First-principles data

Calculations on a neutral S interstitial in Zn4Se2STe (space group Pm) (32-atom cell, from the pure elements) with r²SCAN+D4 (remark: doubtful: it includes the strain energy of another functional's geometry) yield an energy of formation of 1.42 eV.
With PET-MAD-S 1.6 (machine-learned potential), we obtain for a neutral Sb_Ga center (site 1 of 2) in AlGaInSb₂As (space group Pm) (24-atom cell, from the pure elements) an energy of formation of 1.83 eV.
Calculations on a neutral V_Al center (site 2 of 2) in ordered Sc₀.₅Al₀.₅N (space group C2/m) (24-atom cell, from the pure elements) with PET-OMAD-S (machine-learned potential) yield an energy of formation of 8.02 eV.
With PET-MAD-S 1.6 (machine-learned potential), we obtain for a neutral Al_In center in Al₂GaInO₆ (space group R3) (40-atom cell, from the pure elements) an energy of formation of -3.31 eV.
Calculations on a neutral V_I center in B1 NaI (32-atom cell, Na-rich) with DFT-LDA (remark: doubtful: it includes the strain energy of another functional's geometry) yield an energy of formation of 1.21 eV.
With DFT-LDA, we obtain for a neutral V_S center (6-fold site) in SnBa₃S₅ (space group I4/mcm) (36-atom cell, from the pure elements) (remark: doubtful: it includes the strain energy of another functional's geometry) an energy of formation of 1.37 eV.
With GGA-PBEsol, we obtain for a neutral Oᵢ center in α-Ti (36-atom cell, from the pure elements) an energy of formation of -5.93 eV.
Calculations on a neutral V_Cl center in NiCoCs₂Cl₆ (space group P3̄m1) (30-atom cell, from the pure elements) with MACE-MPA-0 (machine-learned potential) yield an energy of formation of 1.69 eV.
With optB88-vdW, we obtain for a neutral Te vacancy (next to 3 Sb) in GeSb2Te4 (space group R3m) (28-atom cell, from the pure elements) an energy of formation of 1.51 eV.
With r²SCAN+rVV10, we obtain for a neutral Hf_Pt center in PtSnHfSe₆ (space group P3m1) (36-atom cell, from the pure elements) (remark: doubtful: it includes the strain energy of another functional's geometry) an energy of formation of -2.16 eV.
With PBE+rVV10L, we obtain for a neutral Hᵢ center in Pb₃MgI₈ (space group P2/m) (24-atom cell, from the pure elements) (remark: doubtful: it includes the strain energy of another functional's geometry) an energy of formation of 2.07 eV.
With PBE+D3(BJ), we obtain for a neutral Bi-on-Se antisite (site 6 of 6) in BiSb3Se6 (space group Cm) (30-atom cell, from the pure elements) an energy of formation of 1.92 eV.
With PBEsol+D3(BJ), we obtain for a neutral V_P center (next to 2 B) in B₃AlP₄ (space group P4̄m2) (32-atom cell, from the pure elements) (remark: doubtful: it includes the strain energy of another functional's geometry) an energy of formation of 3.08 eV.
Calculations on a neutral Al_Au center in AlAuO₂ (space group R3̄m) (28-atom cell, from the pure elements) with PET-OMat-S (machine-learned potential) yield an energy of formation of -1.75 eV.
Calculations on a neutral V_Al center (site 2 of 2) in Al₂Ga₄N₅P (space group P3m1) (36-atom cell, from the pure elements) with PET-OMat-S (machine-learned potential) yield an energy of formation of 6.98 eV.
With r²SCAN, we obtain for a neutral V_Pt center in C15 Pt₂Na (space group Fd3̄m) (24-atom cell, Pt-rich) an energy of formation of 1.85 eV.
Calculations on a neutral V_O center (4-fold site) in TiMgO₃ (space group C2/m) (30-atom cell, from the pure elements) with TPSS (remark: doubtful: it includes the strain energy of another functional's geometry) yield an energy of formation of 5.59 eV.
With AM05, we obtain for a neutral In_Ga center in GaInS₃ (space group R32) (30-atom cell, from the pure elements) (remark: doubtful: it includes the strain energy of another functional's geometry) an energy of formation of 0.01 eV.
With GGA-PBE, we obtain for a neutral Sb vacancy (next to 3 Ga and 1 In) in CuPt-ordered InGaSb2 (space group R3m) (28-atom cell, from the pure elements) an energy of formation of 2.44 eV.
With GGA-PBEsol, we obtain for a neutral V_Na center in Al₂Na₂K₄As₃P (space group P1) (24-atom cell, from the pure elements) (remark: doubtful: it includes the strain energy of another functional's geometry) an energy of formation of 1.55 eV.
With PBE+D3, we obtain for a neutral V_Ba center (16-fold site) in BaK₂Si₄ (space group Ima2) (28-atom cell, from the pure elements) (remark: doubtful: it includes the strain energy of another functional's geometry) an energy of formation of 2.94 eV.
Calculations on a neutral Oᵢ center in Sn₂TiS₃Se₃ (space group P3m1) (36-atom cell, from the pure elements) with r²SCAN (remark: doubtful: it includes the strain energy of another functional's geometry) yield an energy of formation of -0.36 eV.
With GGA-PBE, we obtain for a neutral V_In center (site 1 of 2) in AlGaIn₂O₆ (space group R3) (40-atom cell, from the pure elements) an energy of formation of 7.81 eV.
Calculations on a neutral V_N center (site 3 of 8) in SnGeSi₄N₈ (space group Pm) (28-atom cell, from the pure elements) with LAK (remark: doubtful: it includes the strain energy of another functional's geometry) yield an energy of formation of 3.36 eV.